Computed values

strontium hexafluorogermanate (#166) by PBEsol → lowest optical phonon frequency at Γ (imaginary shown as negative) -69.03 cm-1
C₂₆H₁₇F₂NO₄ (#2), under an applied pressure of 6 GPa by SevenNet-0+D3(BJ) (machine-learned potential) → lowest optical phonon frequency at Γ (imaginary shown as negative) 56.20 cm-1
NaBiHf2O6 (C2/m) by PBEsol → lowest optical phonon frequency at Γ (imaginary shown as negative) 12.98 cm-1, direction-averaged optical dielectric constant 4.061, n∞ (orientational average) 2.015
MgCd3Zn2Se6 (P3m1) by PET-OMAD-S+D3(BJ) (machine-learned potential) → lowest optical phonon frequency at Γ (imaginary shown as negative) 19.80 cm-1
Co2AlSn2 (P-3m1) by HSE06 → lowest optical phonon frequency at Γ (imaginary shown as negative) 132.6 cm-1
CuBa₂O₂ClBr (#107) by MACE-MPA-0 (machine-learned potential) → lowest optical phonon frequency at Γ (imaginary shown as negative) 60.62 cm-1
ZrPo (#194) by PBEsol → lowest optical phonon frequency at Γ (imaginary shown as negative) 93.36 cm-1
Mg₂Fr₄TeSe₃ (#8) by PET-MAD-S 1.6 (machine-learned potential) → lowest optical phonon frequency at Γ (imaginary shown as negative) 30.44 cm-1
RuSc₆Se₂ (#189) by SevenNet-0 (machine-learned potential) → lowest optical phonon frequency at Γ (imaginary shown as negative) 48.31 cm-1
alpha-UH₂O₄, under biaxial strain of +3% in the (100) plane, other dimensions fixed by r2SCAN → lowest optical phonon frequency at Γ (imaginary shown as negative) 51.69 cm-1, direction-averaged optical dielectric constant 3.625, n∞ (orientational average) 1.904 [experiment: unstrained UH2O4 (β, Pbca): refractive index = 1.78 (at 589 nm, greatest principal value)]
HfSc₅N₆ (#12) by PET-OMAD-S (machine-learned potential) → lowest optical phonon frequency at Γ (imaginary shown as negative) 174.5 cm-1
CoFe₂Mn (#139) by MEAM (force field) → lowest optical phonon frequency at Γ (imaginary shown as negative) 169.5 cm-1